Computed values

According to ωB97M-V/SMD//B3LYP-D4, aqueous-phase breaking of the Si–O bond in SiF-O by H3PO4 at a corner of the triangular prism Si6O9, on the edge linking its two triangles, the remaining corners H-terminated, as a cluster model of SiO2 (3 further explicit waters, etchant at 1 mol/L, associative path) (remark: this method missed its lab check; the vibrations don't confirm a saddle) has an E_el(TS4, Si–O cleavage) − E_el(separated reactants) of -2.9 kJ/mol.